Computed values

intermetallic Mg₂CoRhGa₃ (Cm), 1 + 1 superlattice
functional: MS-PBEl
density of states within about 0.4 eV of the Fermi energy: 0.461 states/eV per atom

VPt4 (I4/m)
functional: MS2
density of states within about 0.4 eV of the Fermi energy: 1.114 states/eV per atom

intermetallic Pt₄CuAuIn₂ (P4/nmm), 2 + 2 superlattice
functional: GGA-PBEsol
density of states within about 0.4 eV of the Fermi energy: 0.309 states/eV per atom

intermetallic MoCo₃Pt₄ (I4/mmm)
functional: r²SCAN
density of states within about 0.4 eV of the Fermi energy: 0.784 states/eV per atom
spin polarisation near the Fermi level: -31.60 %
largest local magnetic moment (spin contribution): 2.220 μ_B

Sn₂Bi₂Te₃Se₃ (Pm), 1 + 1 superlattice
functional: MS-B86bl
density of states within about 0.4 eV of the Fermi energy: 0.389 states/eV per atom

TaNbFe (Fmmm)
functional: DFT-LDA
remark: doubtful: the average over energy may be far from the value at the Fermi level itself, and can even change the other way
density of states within about 0.4 eV of the Fermi energy: 1.170 states/eV per atom

intermetallic NbPt₃ (I4/mmm)
functional: SCAN+rVV10
density of states within about 0.4 eV of the Fermi energy: 0.509 states/eV per atom

intermetallic Ta₄VWMn₂ (P4/mmm), 2 + 2 superlattice
functional: r²SCAN
density of states within about 0.4 eV of the Fermi energy: 0.701 states/eV per atom

intermetallic LaYRh₂In₄ (Amm2), 1 + 1 superlattice
functional: SCAN+rVV10
density of states within about 0.4 eV of the Fermi energy: 0.469 states/eV per atom

ordered Cd₀.₅Hg₀.₅Se (P4/nmm), 4 + 4 superlattice
functional: r²SCAN
density of states within about 0.4 eV of the Fermi energy: 0.374 states/eV per atom

intermetallic NbCu₂Al (P4/mmm)
functional: GGA-PBEsol
density of states within about 0.4 eV of the Fermi energy: 0.526 states/eV per atom

ordered YSn₀.₅Ge₀.₅ (Amm2), 1 + 1 superlattice
functional: vdW-DF-C09
density of states within about 0.4 eV of the Fermi energy: 0.539 states/eV per atom

ordered ZnSe₀.₅S₀.₅ (P4/mmm), 1 + 1 superlattice
functional: DFT-LDA
density of states within about 0.4 eV of the Fermi energy: 0.296 states/eV per atom

TaSeS (P3m1), 3 + 3 superlattice
functional: DFT-LDA
density of states within about 0.4 eV of the Fermi energy: 0.658 states/eV per atom

intermetallic FeCo₂Ni₂Pt (Amm2), 1 + 1 superlattice
functional: GAM
density of states within about 0.4 eV of the Fermi energy: 0.976 states/eV per atom
spin polarisation near the Fermi level: -69.04 %
largest local magnetic moment (spin contribution): 2.910 μ_B

ZrPt (Cmcm)
functional: HSE12s
density of states within about 0.4 eV of the Fermi energy: 0.394 states/eV per atom

intermetallic Eu₂Ir₃Pt (R3̄m)
functional: r2SCAN+SOC
density of states within about 0.4 eV of the Fermi energy: 1.925 states/eV per atom
largest local magnetic moment (spin contribution): 6.393 μ_B
maximum absolute site-resolved orbital moment m_orb: 0.457 μ_B

intermetallic Ti₂CuZn₃ (R3̄m)
functional: OFR2
density of states within about 0.4 eV of the Fermi energy: 0.552 states/eV per atom
spin polarisation near the Fermi level: 4.14 %
largest local magnetic moment (spin contribution): 0.917 μ_B

intermetallic TiIrRh (P2/c), 2 + 2 superlattice
functional: HSE
density of states within about 0.4 eV of the Fermi energy: 0.450 states/eV per atom

CuPtCo2O4 (P2/m), 1 + 1 superlattice
functional: r²SCAN
density of states within about 0.4 eV of the Fermi energy: 0.227 states/eV per atom

2H delafossite AuAlO₂
functional: DFT-LDA
density of states within about 0.4 eV of the Fermi energy: 0.292 states/eV per atom

intermetallic TiCoPtAl (Pmma)
functional: WC
remark: doubtful: the average over energy may be far from the value at the Fermi level itself, and can even change the other way
density of states within about 0.4 eV of the Fermi energy: 0.762 states/eV per atom

Sr2Fe2BiAsN (Cm), 1 + 1 superlattice
functional: HSE
remark: not the ground state; doubtful: the cells may be in different spin or electronic states, so their differences needn't come from the stated change
density of states within about 0.4 eV of the Fermi energy: 0.444 states/eV per atom

delta′-niobium mononitride (P6₃/mmc)
functional: GGA-PBEsol
density of states within about 0.4 eV of the Fermi energy: 0.218 states/eV per atom